First-principles data

formula	symmetry	system	functional	average DOS within approximately ±0.2 eV of the Fermi level [states/eV per atom]	spin polarization near the Fermi level [%]	maximum site-projected spin moment [μB]	E_strained − E_unstrained [meV/atom]	stress along the uniaxial loading direction (positive for tension) [GPa]
tetragonal MnCoZn4	P4/mmm	-1% uniaxial strain parallel to [100]	DFT (PBEsol)	0.574	-13.20	2.635	0.390	-0.817